Computed values

compound; space group; case; theory; direction-averaged μe at 300 K [cm2/V·s]; average electron mobility in the strained plane at 300 K [cm2/V·s]; mobility of electrons along the normal to the strained plane at T = 300 K [cm2/V·s]; directionally averaged hole mobility at 300 K [cm2/V·s]; average hole drift mobility in the plane of strain at 300 K [cm2/V·s]; hole mobility μh normal to the plane of strain at 300 K [cm2/V·s]
ZnTiN2; I-42d; (001) in-plane biaxial strain of +4.5%; PBEsol on HSE06 bands + SOC; 83.52; 95.82; 58.93; 20.35; 25.20; 10.66